| Crystal | Space group | Functional | Remark | Energy of mixing ΔE_mix (reference states: TiNbMoCo and TiNbMoCu, both in space group F-43m) [meV per atom] |
|---|---|---|---|---|
| tetragonal Ti2Nb2Mo2CoCu | #115 | WC | doubtful: it includes the strain energy of another functional's geometry | 13.15 |